tetragonal TaZrPb₂O₆ (P4/mmm, no. 123) ((001)-plane biaxial strain: -2.25%) was studied in PBEsol, where its volume equals 13.3 A^3/atom. Within PBE, trigonal Mo₂WO₆ (P3m1, no. 156) is found to have a hole effective mass (harmonic mean over directions) of 0.526 m0.